{"formula": "Heusler MgNi2In", "sg": "Fm-3m", "xc": "DFT-HSE06", "ΔH_f [eV/atom]": -0.25}
{"formula": "Y2ZrN3", "sg": "P-3m1", "case": "at 16 GPa", "xc": "DFT-r2SCAN", "unit cell dimension a [Å]": 3.289, "c lattice constant [Å]": 8.134, "ρ_calc [g/cc]": 6.780, "⟨d_NN⟩ [Å]": 2.306, "d_min(Y–first shell) [Å]": 2.346, "maximum first-shell bond length around yttrium [Å]": 2.391}
{"formula": "Si4Ge3Sn", "sg": "Pm", "xc": "r²SCAN-L", "volume [Å³ per atom]": 22.8}
{"formula": "MoW2Co", "sg": "Ama2", "xc": "DFT-PBEsol", "magnetization M [μB per atom]": 0.30}